Simulation summary

[vdW-DF-cx] Pd4Au (Immm, no. 71): density of states within about 0.2 eV of the Fermi level = 1.859 states/eV per atom
[OFR2] Mg3Y3AgZn2 (P-62m, no. 189), (10-10) slab, 19.4 Å thick: density of states within about 0.2 eV of the Fermi level = 0.999 states/eV per atom
[SG4] hexagonal ZrPt3, (0001) slab, 20.8 Å thick: density of states within about 0.2 eV of the Fermi level = 0.345 states/eV per atom
[optB88-vdW] Ir2ZnAl (Fm-3m, no. 225), (110) slab, 8.5 Å thick: density of states within about 0.2 eV of the Fermi level = 0.534 states/eV per atom
[LDA] YCo4Sn6 (I-42m, no. 121), (001) slab, 4.6 Å thick: density of states within about 0.2 eV of the Fermi level = 0.769 states/eV per atom
[r2SCAN] La4In2O (I4/mmm, no. 139), (100) slab, 4.9 Å thick: density of states within about 0.2 eV of the Fermi level = 0.871 states/eV per atom
[PBEsol] RuRhPt2Al4 (P4mm, no. 99), (110) slab, 4.3 Å thick (remark: doubtful): density of states within about 0.2 eV of the Fermi level = 0.655 states/eV per atom
[r2SCAN] Mn4CoAl5 (P4/mmm): density of states within about 0.2 eV of the Fermi level = 0.450 states/eV per atom, spin polarisation near the Fermi level = -35.22 %, largest spin moment on one atom = 2.869 μB
[HSE06] Ti3AsSe3 (P63/m, no. 176), (10-10) slab, 8.5 Å thick: density of states within about 0.2 eV of the Fermi level = 0.201 states/eV per atom
[PBEsol] Mn2ZnGa (Fm-3m, no. 225), (110) slab, 4.1 Å thick: density of states within about 0.2 eV of the Fermi level = 1.033 states/eV per atom, largest spin moment on one atom = 3.040 μB
[GAM] americium trichloride (P63/m, no. 176), (0001) slab, 8.2 Å thick (remark: doubtful): density of states within about 0.2 eV of the Fermi level = 1.511 states/eV per atom, spin polarisation near the Fermi level = 100 %
[WC] Au2Zn2Al, (010) surface slab, thickness t ≈ 14 Å (ordered-cell indices), Ni substitution at the outermost Au sites (remark: doubtful: the cells may differ in a second way, such as a distortion that only some of them made, so their differences needn't come from the stated change): density of states within about 0.2 eV of the Fermi level = 0.338 states/eV per atom
[HSE06] LaNiO3 (C2/c, no. 15): density of states within about 0.2 eV of the Fermi level = 0.087 states/eV per atom, spin polarisation near the Fermi level = 100 %
[HSE06] Sc3Te4 (C2/m), (110) surface, 7.8 Å film: density of states within about 0.2 eV of the Fermi level = 0.338 states/eV per atom
[PBEsol] CaIrIn2 (Cmcm, no. 63), (010) slab, 10.4 Å thick (remark: doubtful): density of states within about 0.2 eV of the Fermi level = 0.499 states/eV per atom
[r2SCAN] SrLaPt2As2 (P-3m1, no. 164), (11-20) slab, 6.4 Å thick: density of states within about 0.2 eV of the Fermi level = 0.861 states/eV per atom
[HSE06] Rh2Ga2Ge (P-3m1, no. 164), (10-10) slab, 14.3 Å thick: density of states within about 0.2 eV of the Fermi level = 0.377 states/eV per atom
[optB88-vdW] Zr3Pd2Al (P4/mmm, no. 123), (101) slab, 11.7 Å thick: density of states within about 0.2 eV of the Fermi level = 0.819 states/eV per atom
[r²SCAN+D3(BJ)] Ti4AgAl5 (P4/mmm): density of states within about 0.2 eV of the Fermi level = 0.643 states/eV per atom
[PBEsol] CaCo2Sb2 (I4/mmm, no. 139): density of states within about 0.2 eV of the Fermi level = 0.583 states/eV per atom, spin polarisation near the Fermi level = 11.39 %, largest spin moment on one atom = 0.674 μB
[optB88-vdW] VFe4Pt5 (P4/mmm, no. 123), (110) slab, 7.6 Å thick (remark: doubtful): density of states within about 0.2 eV of the Fermi level = 1.173 states/eV per atom, spin polarisation near the Fermi level = -41.00 %, largest spin moment on one atom = 3.208 μB
[PBEsol] PdNiIn3 (P-3m1, no. 164), (10-10) slab, 3.8 Å thick (remark: doubtful): density of states within about 0.2 eV of the Fermi level = 0.793 states/eV per atom
[PBEsol] TiCo8 (I4/mmm, no. 139), (110) slab, 10.5 Å thick: density of states within about 0.2 eV of the Fermi level = 1.134 states/eV per atom, spin polarisation near the Fermi level = -67.21 %, largest spin moment on one atom = 1.623 μB
[N12] Pt3Cu (R-3m), (10-10) surface, 4.7 Å film: density of states within about 0.2 eV of the Fermi level = 1.421 states/eV per atom
[HSE06] NbMn2 (P63/mmc), (10-10) surface, 8.2 Å film: density of states within about 0.2 eV of the Fermi level = 0.779 states/eV per atom
[HISS+SOC] TaNb2W3 (P4/mmm), (110) surface, 4.5 Å film: density of states within about 0.2 eV of the Fermi level = 0.838 states/eV per atom
[r2SCAN] LaAgGa2Al (I-4m2): density of states within about 0.2 eV of the Fermi level = 0.245 states/eV per atom
[r²SCAN+D3(BJ)] Hf2NbTe2 (I4/mmm, no. 139): density of states within about 0.2 eV of the Fermi level = 0.443 states/eV per atom
[LDA] TiRu3Al2 (P4/mmm, no. 123), (110) slab, 8.5 Å thick: density of states within about 0.2 eV of the Fermi level = 0.775 states/eV per atom
[HISS] Sc3Te2Se2 (C2/m, no. 12), (001) slab, 13.6 Å thick: density of states within about 0.2 eV of the Fermi level = 0.276 states/eV per atom
[PBEsol] Si4C (R-3m), (11-20) surface, 3.5 Å film (remark: doubtful): density of states within about 0.2 eV of the Fermi level = 0.182 states/eV per atom
[r²SCAN+SOC] Sc2Hf2N3 (C2/m, no. 12), (110) slab, 9.1 Å thick: density of states within about 0.2 eV of the Fermi level = 0.549 states/eV per atom